r2SCAN with HSE06 band edges predicts that a La-for-Sr substitution in strontium calcium sulfide (SrCa5S6) in C2/m (remark: further charges may be stable) has a transition level above valence band (+1/0) of 3.38 eV and a transition level below conduction band (+1/0) of 0.05 eV.